Calculated properties

| crystal | symmetry | case | functional | remark | result |
|---|---|---|---|---|---|
| Ni4Pd2InSn | Amm2 | - | RPA@r2SCAN | - | mixing energy relative to Ni6InSn and Pd6InSn in the P-6m2 structure 18.51 meV atom⁻¹ |
| Ta2Se | P4/nmm | P substituting for Se, 1 in 8 | r2SCAN+D3(BJ) | - | DOS near EF (about ±0.4 eV) 0.482 states/eV per atom |
| Rb2ReCl6 | Fm-3m | (111) surface, 17.2 Å film | r2SCAN+D3(BJ) | not the ground state | maximum site-projected spin moment 2.055 μ_B |
| orthorhombic InGa4PAs4 | Imm2 | - | r2SCAN | - | mean atomic volume 23.3 Å³/atom |
| orthorhombic Cs2PdS2(100) surface | Cmc2_1 | 5.5 Å film | PBEsol | - | WF 2.27 eV |
| 2H-stannic sulfide | P-3m1 | 2D slab, 1 layer | rev-vdW-DF2 | - | cleavage energy Ecl 0.29 J m⁻² |
| tetragonal SrVCoP2 | I-4m2 | Ni_{Co}, 1 in 5 | r2SCAN | - | lattice parameter along the a axis 3.836 angstrom; cell parameter along the c axis 12.18 angstrom; mean dopant–neighbour distance over the 4 closest atoms 2.310 angstrom; ΔV/V (per-atom volumes) 0.374 % |
| Mg2Cd3HgTe6 | P-4m2 | Bi substituting for Mg, 1 in 8 | r2SCAN | doubtful | ΔE_sub 3.11 eV |
| V3Se4 | C2/m | (010) surface, 5.0 Å film | PBEsol+DMFT | not the ground state | calculated band gap 0.00 eV |
| MoIr3O8 | R-3 | neutral O vacancy (next to 3 Ir), 24-atom cell | LDA | - | DOS near EF (about ±0.4 eV) 0.363 states/eV per atom |
| orthorhombic TaRhGe(010) surface | Pnma | 3.8 Å film | r2SCAN | - | γ_surf 2.08 J m⁻² |
| SrCa2Zn2 | I4/mmm | (100) surface, 4.9 Å film | r2SCAN | - | γ_surf 0.43 J m⁻² |
| CaO2 | Immm | (001) surface, 13.7 Å film | r2SCAN | - | calculated minimum direct band gap 2.604 eV |
| Li2RuSnO6 | Pnn2 | (100) surface, 4.9 Å film | vdW-DF | - | ionization energy 5.92 eV |
| RbSrCl2Br | P4/mbm | (101) surface, 7.0 Å film | r2SCAN | doubtful: the cells may differ in a second way, such as a distortion that only some of them made, so their differences needn't come from the stated change | ionization energy 6.18 eV |
| zinc-blende ZnPo | - | neutral V_{Zn}, 32-atom cell, Po-rich | BEEF-vdW | doubtful: it includes the strain energy of another functional's geometry | energy of formation 0.87 eV |